First-principles data

Formula & Symmetry & Case & Theory & Remark & Result \\
\hline
solid Zr(C14H24N)(C7H7) (C14H24N has SMILES Cc1c(C(C)(C)C)[n-]c(C(C)(C)C)c1C, C7H7 has SMILES C1=CC=C[CH-]C=C1) & - & molecular solid, space group P212121, 4 formula units in the primitive cell & PBE0-D4//rev-vdW-DF2 & the same calculation in rev-vdW-DF2 missed its lab check on differences between like compounds & sublimation energy excluding zero-point and thermal contributions 102.5 kJ/mol; molar enthalpy of sublimation at T = 298 K, taken as the electronic sublimation energy minus 2RT 97.5 kJ/mol; D4 dispersion contribution to the static sublimation energy 118.4 kJ/mol \\
Cl–Pb pair (neutral atoms, isolated) & - & lowest state found, referenced to the free atoms & scalar-relativistic LDA & not checked against measurements & interatomic potential energy U(r) at r = 0.3 Å 8116.2 eV; interatomic potential energy U(r) at r = 0.35 Å 5479.6 eV; interatomic potential energy U(r) at r = 0.4 Å 3811.4 eV; interatomic potential energy U(r) at r = 0.45 Å 2713.2 eV; interatomic potential energy U(r) at r = 0.5 Å 1980.4 eV; interatomic potential energy U(r) at r = 0.6 Å 1129.1 eV \\
the 180° domain wall on (100) in polar orthorhombic (Pca21) ZrO2 & - & with the tetragonal pattern kept and the polar layers shifted by half a cell, strained across the polar axis by 0% along a and -1.5% along b & r2SCAN+rVV10 & not checked against measurements & calculated VBM–CBM gap (of a single domain, on the supercell's k-mesh) 4.37 eV; calculated VBM–CBM gap (with the walls, on the supercell's k-mesh) 4.39 eV; ΔE_VBM relative to a single domain 0.02 eV; ΔEc relative to a single domain 0.05 eV \\
quartz (SiO2) & P3_221 & Cu_i center, total magnetic moment 1 μB for q = 0 and 0 μB for q = -1, metastable configuration at q = 0 & r²SCAN & one charge is never the lowest (negative U); such energies were too low in their lab check & vertical emission energy for radiative electron capture at charge state 0 2.47 eV; vertical photoionization energy for electron emission from charge state -1 4.66 eV; Eem^vert (h⁺ capture, initial q = -1) 1.95 eV; vertical valence-band-to-defect transition energy, initial charge 0 4.13 eV \\
Si(111), with one H on each top Si atom & - & etch step (*Si)2Si(OH)2 + H2O(g) + NH3(g) → (*Si)Si(OH)3 + *SiH + NH3(g) (H2O breaking the Si-Si back bond, with NH3 as the proton's relay; once the site has reacted with 1 H2O), 1.15 nm² cell & r2SCAN+rVV10 & - & d(Si–O) of the new bond in the product 1.64 Å; d(Si–H) of the new bond in the product 1.47 Å \\
amorphous In-Ga-Zn oxide (In:Ga:Zn = 3:1:1) & - & In atom (bonded to 5 O; 3.47 Å from the defect) at an O vacancy (charge +2; the missing O was bonded to 2 In and 2 Zn; nearest metals Zn at 2.2 Å, In at 2.4 Å, In at 2.5 Å, Zn at 2.7 Å and Ga at 3.4 Å) & r²SCAN & not checked against measurements; a learned potential made the glass; without the cell's charged background, about 0.2 eV higher per unit of positive charge; with the core hole its sign may differ & initial-state contribution to the In 1s binding energy shift from the average over In atoms in the defect-free film 0.02 eV; initial-state In 1s core-level shift (CLS) from the same atom's binding energy in the pristine structure -0.16 eV \\
amorphous In-Ga-Zn-O (In:Ga:Zn = 5:1:3) & - & O atom (neighbours Zn at 1.99 Å (which has 4 O), Zn at 1.99 Å (4 O), Ga at 2.05 Å (5 O), In at 2.10 Å (5 O)), undefected host, quenched structure no. 3 & HSE06 ΔSCF on r2SCAN geometries & not checked against measurements; a learned potential made the glass & O 1s BE shift vs. mean O BE of the defect-free film -0.07 eV \\
NbAs & I4_1md & unsupported 0.59-nm-thick nanosheet with (001) faces, made, 4 atomic planes, different top and bottom terminations (top: Nb), ordered array of 8.3 N adatoms per nm² on the upper surface, at 300 K, current flow in the better-conducting in-plane ⟨100⟩ direction & r²SCAN & not checked against measurements & G_ball/W (ΔEF = -0.2 eV) 6.28 G₀/nm; G_ball/W (ΔEF = -0.1 eV) 7.20 G₀/nm; G_ball/W (ΔEF = +0.1 eV) 4.61 G₀/nm; G_ball/W (ΔEF = +0.2 eV) 3.64 G₀/nm \\
Na on W's site in amorphous W2N & - & mean over sites & RPBE on r2SCAN geometries & not checked against measurements; a learned potential made the glass; only 1 site gave a value; sites were chosen for an easy hop of the host's atom & vacancy binding energy, Eb, with a neighbouring W vacancy (positive if attractive) 0.58 eV; jump barrier into an adjacent tungsten vacancy 0.19 eV; activation energy of the vacancy hop relative to that of W itself (difference in barriers minus vacancy binding) -2.00 eV \\
reaction Al(CH3CH(CH2)CH3)2(EtCp)* → Al(CH3CH(CH2)CH3)(EtCp)* + CH3CH(CH2)CH3* on Al/Ir-terminated IrAl(110) & - & - & rev-vdW-DF2 & this method missed its lab check; only an estimate, as no saddle converged & ETS − EIS, with the adsorbed reactant as initial state 0.56 eV; transition-state energy relative to the gas-phase reactant -2.80 eV \\
clean Co(0001) surface & - & C atom (in C6H5S; bonded to H and 2 C) of reacted PhSH (split into C6H5S (on Co) and H (on Co)), surface coverage 1.19 nm⁻² & RPBE ΔSCF on r2SCAN+rVV10 geometries & its lab check passed, but had no case like this; other products may be lower & C 1s core-level binding energy (CLBE, Fermi-level reference, aligned to one measured peak) 284.61 eV \\
β-Si3N4(0001) with 6.0 Si-H and 6.0 NH per nm² & - & O atom (in OH; bonded to H, and to Si of the surface; donating an H bond to N) of reacted atomic O (turned into OH (with H from the slab, on Si)), surface coverage 0.67 nm⁻² & PBEsol ΔSCF on r2SCAN+rVV10 geometries & not checked against measurements; other products may be lower & ΔBE(O 1s) vs. gas-phase H2O (reference O bonded to 2 H) -3.43 eV \\
R3m InGaZnO4 with 11.1% of the In atoms replaced by W (1.4×10²¹ cm⁻³) & - & layered Ga/Zn ordering, periodically repeated neutral impurities of Cs symmetry, r2SCAN lattice of the pure host crystal, spin-orbit coupling not included & TASK on r2SCAN geometries & not checked against measurements; dopant states pin the Fermi level, so the carrier count is an estimate & ΔE on doping (lowest sublevel of the split CB edge, majority spin) -0.064 eV; spectral weight of the lowest sublevel of the split conduction band edge (majority spin) 72 %; shift ΔE of the second-lowest CBM-derived majority-spin level upon doping 0.317 eV; spectral weight of the second-lowest level into which the conduction band edge splits (majority spin) 26 % \\
Cr single atom on free-standing 1H-phase MoS2 monolayer with one Re dopant occupying one Mo site & - & - & HSE06+rVV10 on r2SCAN+rVV10 geometries & the same calculation in r2SCAN+rVV10 missed its lab check; the top is a crossing of two electronic states & transition-state energy relative to the isolated atom, for passage through the sheet 1.07 eV; energy at the through-sheet saddle point with respect to an adatom on the defect-free sheet 2.28 eV \\
gas-phase dissociation Ta(NEt2)3 → Ta(NEt2)2 + NEt2 & - & - & r2SCAN-D4//ωB97X-D3(BJ) & not checked against measurements & bond dissociation energy D_0 3.40 eV \\
bare W(110) & - & reaction [C2H5O]* + Mo(CO)6 → [C2H5O]Mo(CO)5* + CO at a full inhibitor layer of ethanol (bound by EtOH → C2H5O* + ½ H2; 6.7 per nm²), 1.48 nm² cell, gas at 10 Pa & transition-state theory on rev-vdW-DF2//r2SCAN+rVV10 & not checked against measurements; from a constrained structure, not a true saddle; the final products' energy is unknown; with estimated vibrations & base-10 logarithm of the per-site net rate in s⁻¹ at 150 °C, assuming no competing reactions -57.2; base-10 logarithm of the per-site net rate in s⁻¹ at 250 °C, assuming no competing reactions -46.8; base-10 logarithm of the per-site net rate in s⁻¹ at 350 °C, assuming no competing reactions -39.6 \\
vapor-phase oxidative addition (OA) step PtCl2(CO)2 + HCl → PtHCl3(CO)2 & - & - & CCSD(T)//ωB97X-D3(BJ) & the same calculation in ωB97M-V missed its lab check on transition metals' reaction enthalpies & enthalpy change of the reaction at 298 K 111.0 kJ/mol \\
amorphous In-Zn-O with In:Zn = 1:2 & - & H atom (neighbours Zn at 1.66 Å (which has 3 O), In at 2.18 Å (5 O); nearest O at 2.35 and 2.47 Å) with the most spin in its sphere at interstitial H (charge 0; as H on metal; nearest metals Zn at 1.7 Å, In at 2.2 Å, Zn at 2.3 Å, Zn at 2.7 Å and In at 3.2 Å) & r²SCAN & a learned potential made the glass; the structure isn't a minimum in HSE06; this form is never the stable one in HSE06 & isotropic hyperfine coupling a_iso(¹H) 765 MHz; smallest-magnitude principal value of the ¹H hyperfine tensor 764 MHz; ¹H HFCC (intermediate-magnitude principal component) 765 MHz; ¹H A-tensor principal value (largest by absolute value) 767 MHz \\
Mo & - & vacancy-mediated In diffusion on the Mo sublattice, path: the lowest for long-range travel & GGA-PBEsol & - & Em 1.56 eV \\
gas-phase formation of Ta(SiH3)Cl4 and SiH3Cl from TaCl5 and Si2H6 by silylation & - & - & ωB97X-D3(BJ) & - & S(products) − S(reactants) at 298 K and 1 bar 14.2 J/(mol K); zero-point vibrational energy contribution to the heat of reaction 2.4 kJ/mol \\
TaN & Fm-3m & shear plane (110), shear direction [1-10], remaining stresses zero & r²SCAN & in r2SCAN the structure is unstable, or nearly so, even before it's strained & true stress in shear at 1.4% strain 4.34 GPa; true stress in shear at 3.5% strain 10.3 GPa; true stress in shear at 7% strain 17.5 GPa; true stress in shear at 10.5% strain 21.6 GPa; true stress in shear at 12.2% strain 22.9 GPa; true stress in shear at 13% strain 23.0 GPa \\
clean Ru(0001) surface & - & surface Ru atom (bonded to 9 Ru, and to C of the adsorbate; level with the adsorbate-free surface's top heavy atom; one of 3 alike) beside reacted HfCp2Me2 (split into C11H13Hf (on Ru) and CH3 (on Ru)), surface coverage 0.99 nm⁻² & r2SCAN ΔSCF on r2SCAN+rVV10 geometries & its lab check passed, but had no case like this; other products may be lower & Ru 3d5/2 core-level binding energy (CLBE, Fermi-level reference, aligned to one measured peak) 279.77 eV; Ru 3d5/2 binding energy shift relative to the substrate peak -0.23 eV; Ru 3d5/2 core-level shift excluding final-state screening, relative to the same line of the substrate -0.17 eV; core-hole screening contribution to the Ru 3d5/2 BE shift relative to the substrate signal -0.06 eV \\
substitutional F at the O site in amorphous Ga2O3 & - & on a threefold-coordinated O site with Ga neighbors at 1.85, 1.85 and 1.96 Å in the pristine host & HISS & a learned potential made the glass; not checked against measurements; one site in one model; the ion has left its site, so it's more like an interstitial near a neutral vacancy & E_CBM - E(+/−) 0.42 eV \\
amorphous Ga-Zn-O with Ga:Zn = 2:1 & - & Ga atom (neighbours O at 1.84, 1.89 and 1.89 Å; nearest metal Ga at 3.03 Å; 1.77 Å from the defect) with the most spin in its sphere at an O vacancy (charge +1; the missing O was bonded to 3 Ga; nearest metals Ga at 1.8 Å, Ga at 1.8 Å, Ga at 2.6 Å, Ga at 3.5 Å and Ga at 3.5 Å) & r²SCAN & not checked against measurements; a learned potential made the glass; this method's Ga and In couplings were 30 to 70% too small in two measured radicals; the isotropic part lacks core polarization; this form is never the stable one in HSE06 & A_iso(⁶⁹Ga) 2415 MHz; ⁶⁹Ga principal HFCC (smallest in magnitude) 2344 MHz; gallium-69 principal hyperfine parameter A of intermediate magnitude 2346 MHz; gallium-69 principal hyperfine parameter A of largest magnitude 2554 MHz \\
monoclinic HfO2 & P21/c & La on Hf's site next to a vacancy of O, charge 0, spin 1/2, on the O site with 3 Hf at a mean 2.08 Å, about C1 symmetry, nucleus: Hf with 6 O at 2.06 to 2.17 Å, with the most spin & DD-PBE0 on HSE06 geometries & hardly checked against measurements for such a metal; the orbital term is left out, and may be large; the isotropic part lacks core polarization & isotropic hyperfine coupling constant of ¹⁷⁷Hf 162 MHz; ¹⁷⁷Hf anisotropic hyperfine parameter b (A∥ = a + 2b) 12.6 MHz \\
clean NiAl(110) surface & - & surface Al atom (bonded to 6 Ni and 4 Al, and to N and Si of the adsorbate; level with the adsorbate-free surface's top heavy atom) beside reacted trisilylamine (split into H7NSi3 (on Al and Ni) and 2 × H (on Ni)), surface coverage 1.08 nm⁻² & r2SCAN on r2SCAN+rVV10 geometries & other products may be lower & Bader effective charge of aluminum in the ground state 1.91 e; QTAIM charge of Al in the presence of the core hole, including the hole's charge 0.47 e \\
aqueous cleavage of the B-O bond of B(OH)2-OSi(OH)3 (a cluster model of borosilicate glass) by OH⁻ with N(CH3)4⁺ & - & with 3 extra water molecules treated explicitly, 1 mol L⁻¹ preassembled etchant, via an associative pathway & r2SCAN-D4/SMD//B3LYP-D4 & this method missed its lab check; the change with temperature is unreliable & log10 of the pseudo-first-order Eyring rate constant per bond in s⁻¹ at 80 °C and 1 mol/L preassociated etchant 7.5 \\
Co/Si-terminated CoSi(100) with one Co atom 3.0 Å below the surface replaced by I & - & I shifts off the site during geometry optimization & r2SCAN+rVV10 on rescaled rev-vdW-DF2 geometries & the same calculation in rev-vdW-DF2 missed its lab check on pure metals; the slab may have a lower magnetic state; the clean slab may be magnetic; metastable, as a structure with a displaced host atom lies over 1 eV lower & formation energy of substitutional I on the Co site, with μ_I from gas-phase HI − ½ H2 and μ_Co from ferromagnetic bulk Co 7.83 eV \\
hydrogenated a-SiCN containing 21 atom % H (Si46N32C26H28 supercell) & - & reaction Si-N + NH3 → Si-NH2 + H-N of one molecule with one Si-N bond, at one 1.73 Å bond picked as typical, with the attacked Si bonded to 1 H, 2 N and 1 C, and the leaving N to 3 Si at angles of 123° and 126° to the bond, in the product & r2SCAN+rVV10 & the glass is a bond-switching model; other bonds change too; the attacked bond doesn't fully break & d(Si–N) between the attacked and leaving atoms 1.93 Å; distance from the molecule-derived N to the attacked Si site 1.90 Å; distance between the N of the molecule and the transferred H 2.11 Å; N···H distance (leaving atom to transferred atom) 1.02 Å \\
IrOF2⁺ formation from gas-phase IrO2F2 (e⁻ + IrO2F2 → IrOF2⁺ + O + 2e⁻) & - & - & PBE0-D3(BJ)//ωB97X-D3(BJ) & not checked against measurements & minimum energy thermochemically required for the reaction at 0 K 13.63 eV \\
gas-phase dissociation TiCpH2⁻ → TiH2 + Cp⁻ & - & - & ωB97M-V//ωB97X-D3(BJ) & not checked against measurements; unsure, as CCSD(T) disagrees & energy of dissociation at 0 K 3.24 eV \\
deposition of WSi2(s) from WCl6(g) and 5 SiH2Cl2(g), releasing 3 SiCl2(g) and 10 HCl(g) & - & - & ωB97M-V with measured sublimation enthalpies and rev-vdW-DF2's formation energy of the solid & this method missed its lab check & enthalpy of reaction at 298 K 5.79 eV \\